First-principles data

[r²SCAN] CaIr2Al2 (I4/mmm, no. 139): bulk modulus = 131 GPa
[r²SCAN] Y2PdGa (P21/m, no. 11): net moment = 0.00 μB/atom
[r²SCAN] Ag3Ge5As6 (I-43m, no. 217): energy of formation = -0.03 eV/atom
[r²SCAN] ThZnAsN (R-3m, no. 166), neutral N-site vacancy (V_N), N-rich: defect formation energy = 3.79 eV
[r²SCAN] ordered Cu2Se0.375S0.625 (Pm, no. 6): net moment = 0.00 μB/atom
[r²SCAN] Si8BC6N (Pmn21): volume = 10.5 Å³/atom
[r²SCAN] YNi4Ge (P6222, no. 180): shear modulus = 68 GPa, Young's modulus = 180 GPa
[r²SCAN] NbNi8 (I4/mmm, no. 139): energy of formation = -0.10 eV/atom
[r²SCAN] Zr2PO2 (P-3m1, no. 164): shear modulus = 87 GPa, Young's modulus = 224 GPa
[r2SCAN+rVV10] Na2NbI6 (R-3): shear modulus = 6 GPa, Young's modulus = 16 GPa
[r²SCAN] Ag2CdSiSeS3 (Cm, no. 8): electronic permittivity by r2SCAN = 6.16
[r²SCAN] Sr8Zr6TaMoO24 (P-1, no. 2) (remark: the magnetic order is undecided): net moment = 0.07 μB/atom
[r²SCAN] Mo3N5 (Cmcm), (001) surface (remark: on (001), O next to Mo, H to Mo and N): transition-state energy for splitting H2O in r2SCAN = -0.14 eV
[r²SCAN] pyrochlore Dy2Sn2O7: density = 8.00 g/cm³, energy above competing phases = -71 meV/atom
[G0W0@r2SCAN] Be2Ga5P5Se2 (Imm2, no. 44), start: r²SCAN: least direct gap by G0W0 from r2SCAN = 2.55 eV, excess of the least direct gap over the band gap by G0W0 from r2SCAN = 0.05 eV
[HSE06] BiMgSbO6 (P321, no. 150): theoretical least direct gap = 2.41 eV, theoretical band gap with spin-orbit coupling = 2.40 eV
[r2SCAN+U+rVV10] CaMg7Ni2O10 (C2/m): electrons' least distance to the next band, among the states near their edge = 0.00 eV, electron mass in the lightest direction = 1.90 mₑ, electron mass in the heaviest direction = 32.1 mₑ, distance from the electrons' edge to the other spin's = 0.00 eV, electrons' distance to the next band at their edge = 0.02 eV, holes' least distance to the next band, among the states near their edge = 0.00 eV
[r²SCAN] Sr4Cu2ScInO6Se2 (P21/m, no. 11): energy of formation = -2.37 eV/atom
[r2SCAN+rVV10] La3InSe6 (Cmc21, no. 36), (021) facet: surface energy = 0.64 J/m2
[r²SCAN] Cs2NaYBr6 (P21/c, no. 14), (010) facet: ionization energy = 6.77 eV
[r2SCAN+rVV10] CaY8PtTe8 (R-3, no. 148): shear modulus = 34 GPa, Young's modulus = 85 GPa
[r2SCAN+rVV10] ordered Tl4Al2SiTe1.5Se5.5 (P1, no. 1): shear modulus = 9 GPa, Young's modulus = 24 GPa
[DD-RSH-CAM] niningerite (MgS): theoretical band gap = 4.48 eV
[r2SCAN+rVV10] ThCu2As2 (P-3m1): volume = 19.6 Å³/atom
[r²SCAN] tetragonal BaO2 (I4/mmm): energy of formation = -2.09 eV/atom; vs lab value: formation enthalpy = -629.7 kJ/mol (298 K)
[r²SCAN] Pb2O3 (P21/c, no. 14): mean surface energy of the equilibrium shape = 0.52 J/m², share of the equilibrium shape on its main form of face = 35 %, flatness of the equilibrium shape = 1.12, elongation of the equilibrium shape = 1.34, sphericity of the equilibrium shape = 0.88, formation energy of a 5 nm particle = -1.027 eV per atom
[r²SCAN] WB (I41/amd, no. 141): density = 11.10 g/cm³, energy above competing phases = 1214 meV/atom, cohesive energy = 6.24 eV/atom, states at Fermi level = 0.47 per eV per atom; vs lab value: WB (tetragonal, I41/amd): cohesive energy = 7.73 eV per atom (atomization energy from thermochemical data at 298 K); WB (δ, tetragonal, I41/amd): density = 16 g/cm³
[r2SCAN+rVV10] GaCH3Te (P312, no. 149): net moment = 0.00 μB/atom
[r²SCAN] Hf2Zr2C3Bi2 (P-3m1, no. 164), (0001) facet: work function = 4.18 eV
[r²SCAN] Ag3CrF6 (R-3, no. 148) (remark: the magnetic order is undecided): largest atomic moment = 2.40 μB, magnetisation = 0.25 T, lead of parallel spins over the best other order = -0.2 meV per magnetic atom
[r²SCAN] GdFeO3-type BiRhO3: volume = 12.2 Å³/atom
[r²SCAN] NiRh2Zn (Fm-3m): energy of formation = -0.19 eV/atom